DFT results

* InPt2ScSr in I-4m2, W_Sc center, 1 in 5: TM density of states within about 0.4 eV of the Fermi energy 0.675 states/eV per atom
* Pt6Ni5P in Immm, (001) surface, 5.7 Å film: r2SCAN+rVV10 (remark: doubtful: it includes the strain energy of another functional's geometry) surface energy per unit area 2.64 J/m²
* BiSn5In2Ni4 in P-42m: GGA-PBEsol V/N 20.1 A^3/atom
* Ni2ZrSi2(100) in I4/mmm, 9.3 Å film: r²SCAN density of states within about 0.2 eV of the Fermi energy 0.665 states/eV per atom